Computed values

r2SCAN+rVV10 run on ZrS2 in P-3m1, 1T polytype, in shear on (0001) along [2-1-10], other stresses relaxed (remark: the indices depend on the axes' setting, which may be turned 180° about c from the usual one) finished: stored elastic energy under 1.4% shear deformation = 0.1 meV atom⁻¹, stored elastic energy under 3.5% shear deformation = 0.8 meV atom⁻¹, stored elastic energy under 5.2% shear deformation = 1.8 meV atom⁻¹, stored elastic energy under 6.1% shear deformation = 2.3 meV atom⁻¹, stored elastic energy under 7% shear deformation = 2.9 meV atom⁻¹, stored elastic energy under 8.7% shear deformation = 4.1 meV atom⁻¹
r2SCAN meta-GGA run on ruthenium in P6_3/mmc, periodically ordered alloy containing 1 Os_Ru per 16 Ru lattice sites, cell formula Ru15Os, SG P-6m2, charge 0, tensile axis [0001], other σij = 0 finished: strain energy at 10.4% tensile strain = 222.6 meV atom⁻¹, strain energy at 10.9% tensile strain = 240.0 meV atom⁻¹, strain energy at 12.5% tensile strain = 296.0 meV atom⁻¹, strain energy at 15% tensile strain = 381.3 meV atom⁻¹
r2SCAN meta-GGA run on zinc sulfide in P6_3mc, hexagonal wurtzite, tensile loading parallel to [0001], cell otherwise free to deform finished: strain energy at 13.3% tensile strain = 122.9 meV atom⁻¹, strain energy at 15% tensile strain = 148.8 meV atom⁻¹
r2SCAN meta-GGA run on titanium dioxide in P4_2/mnm, rutile-type structure, uniaxial tension along [110], other stresses relaxed (remark: past the first instability in r2SCAN) finished: strain energy at 13.8% tensile strain = 174.8 meV atom⁻¹, strain energy at 15% tensile strain = 199.1 meV atom⁻¹, strain energy at 17.5% tensile strain = 247.4 meV atom⁻¹, strain energy at 20% tensile strain = 294.6 meV atom⁻¹